Calculations on LiNH$_{2}$O$_{3}$ [P2$_{1}$/c] with r2SCAN (remark: doubtful) yield a hole mass (harmonic mean over directions) of 6.209 m_e. With LDA, we obtain for a two-dimensional structure of boron nitride [Fmm2] (1 layer) a cleavage energy of 0.17 J/m². Calculations on the (11-20) surface of ScGaN2 [R-3m] (7.7 Å film) with PBE yield an electron affinity of 3.08 eV. With optB86b-vdW, we obtain for a sheet of MoW3S8 (remark: doubtful: it includes the strain energy of another functional's geometry) a formation energy of -0.93 eV per atom.